First-principles data

With r²SCAN, we obtain for Sr2Pa2O7 (space group Imma) a total magnetic moment per atom of 0.0 μ_B/atom.

With r²SCAN+U, we obtain for Ag7Mn6PoF42 (space group P-1, #2) a total magnetic moment per atom of 0.0 μ_B/atom.

Calculations on La4SnBiON (space group Pmn2_1, #31) with r²SCAN yield a total magnetic moment per atom of 0.0 μ_B/atom.

Calculations on Mg2RuCl6 (space group C2/m, #12) with r²SCAN yield a total magnetic moment per atom of 0.0 μ_B/atom.

Calculations on Mn2Co4AlAs (space group I41/amd) with r²SCAN yield a total magnetic moment per atom of 1.3 μ_B/atom.

With r²SCAN+rVV10, we obtain for Li2ZnGeSe2S2 (space group C2, #5) a total magnetic moment per atom of 0.0 μ_B/atom.

With r²SCAN, we obtain for Cu2Ga2SF6 (space group Fd-3m, #227) a total magnetic moment per atom of 0.0 μ_B/atom.

With r²SCAN+U, we obtain for Ni2Pt5O12 (space group P2/m) a total magnetic moment per atom of 0.0 μ_B/atom.